Simulation summary

the gas-phase reaction Al(iPr-amd)3 → Al(iPr-amd)2 + iPr-amd (iPr-amd: N,N'-diisopropylacetamidinato) was studied in PBE0-D3(BJ), where its shortest Al-N bond to the ligand that leaves, measured in the reactant before dissociation equals 2.018 Å, its d_max(Al-N) to the leaving ligand in the reactant equals 2.028 Å, its summed Wiberg-Mayer bond order to the departing ligand equals 0.88, its Σq_Bader over the atoms of the leaving ligand, reactant state equals -0.84 e and its non-ZPE-corrected dissociation energy to fragments in their unrelaxed geometries equals 507 kJ/mol.